Q: What does r2SCAN+SOC give for neutral N_i in LaPdTl (P31m) (27-atom cell, from the pure elements) (remark: doubtful: it includes the strain energy of another functional's geometry)?
A: The formation enthalpy is -0.65 eV.

Task: estimate the SOGGA result for neutral V_Zr in ZrNi2Cu (I4/mmm) (32-atom cell, from the pure elements) (remark: doubtful: it includes the strain energy of another functional's geometry).
Answer: formation enthalpy 3.94 eV

Task: estimate the vdW-DF2 result for neutral V_S (site 1 of 3) in Cs2Y2S3Te (P3m1) (32-atom cell, from the pure elements) (remark: doubtful: it includes the strain energy of another functional's geometry).
Answer: formation enthalpy 5.50 eV

Task: estimate the r2SCAN+D3(BJ)-ATM result for neutral V_As (site 5 of 5) in In2Ga2BAs5 (Cm) (50-atom cell, from the pure elements) (remark: doubtful: it includes the strain energy of another functional's geometry).
Answer: formation enthalpy 1.85 eV

Q: What does optB88-vdW give for neutral B_i in Pd3Cu13 (Amm2) (32-atom cell, Pd-rich) (remark: doubtful: it includes the strain energy of another functional's geometry)?
A: The formation enthalpy is 1.28 eV.

Q: What does r²SCAN give for neutral V_Ti in Ti2Al2Hf2C5 (R-3m) (33-atom cell, from the pure elements)?
A: The formation enthalpy is 4.99 eV.

Task: estimate the HSE06 result for neutral Y_Sc (site 2 of 2) in YScN2 (C2/m) (32-atom cell, from the pure elements) (remark: doubtful: it includes the strain energy of another functional's geometry).
Answer: formation enthalpy 0.51 eV

Q: What does GGA-PBEsol give for a neutral Cu vacancy (site 1 of 3) in AgCu5 (P4/mmm) (54-atom cell, Ag-rich)?
A: The formation enthalpy is 1.29 eV.